[PBEsol] ZnSiO3 (Ibam, orthorhombic), (100)-plane biaxial strain: +1%: d_max from Si to its first coordination shell = 1.639 angstrom, out-of-plane strain ε⊥ for the (100) orientation = -1.678 %
[PBEsol] Ru5Si3 (Pbam, orthorhombic), (001)-plane biaxial strain: +1.6%: d_max from Si to its first coordination shell = 3.141 angstrom, out-of-plane strain ε⊥ for the (001) orientation = -1.399 %
[PBEsol] Ti2CoPtSi2 (P2_1/m, monoclinic), uniaxially strained by +3.6% along [100]: d_max from Si to its first coordination shell = 2.740 angstrom, average lateral strain = -0.983 %
[PBEsol] beta-NaFeO2-type MgSiN2, (010)-plane biaxial strain: -1.2%: d_max from Si to its first coordination shell = 1.756 angstrom, out-of-plane strain ε⊥ for the (010) orientation = 1.097 %
[LDA] SnSi2O6 (C2, monoclinic), uniaxially strained by -1% along [100]: d_max from Si to its first coordination shell = 1.632 angstrom, average lateral strain = 0.295 %
[PBEsol] TiSi (Cmmm, orthorhombic), (100)-plane biaxial strain: -1.2%: d_max from Si to its first coordination shell = 2.766 angstrom, out-of-plane strain ε⊥ for the (100) orientation = 1.486 %
[PBE] Ti7NiSi8 (Cm, monoclinic), (001)-plane biaxial strain: -4.5%: d_max from Si to its first coordination shell = 3.219 angstrom, out-of-plane strain ε⊥ for the (001) orientation = 5.873 %
[r2SCAN] K6Si2O7 (P21/c), +2.4% uniaxial strain along [010]: d_max from Si to its first coordination shell = 1.687 angstrom, average lateral strain = -0.831 %
[PBEsol] edgarbaileyite (Hg6Si2O7), uniaxially strained by -0.5% along [010]: d_max from Si to its first coordination shell = 1.654 angstrom
[PBEsol] ordered W0.5Mo0.5Si2 (P2, monoclinic), (001)-plane biaxial strain: +3%: d_max from Si to its first coordination shell = 2.772 angstrom, out-of-plane strain ε⊥ for the (001) orientation = -1.762 %
[LDA] RuCoNi2Si8 (P2/m, monoclinic), (001)-plane biaxial strain: -2%: d_max from Si to its first coordination shell = 2.937 angstrom, out-of-plane strain ε⊥ for the (001) orientation = 1.883 %
[PBE] ordered Sn0.75Si0.25O2 (Pmmm, orthorhombic), (010)-plane biaxial strain: +1%: d_max from Si to its first coordination shell = 1.966 angstrom, out-of-plane strain ε⊥ for the (010) orientation = -0.410 %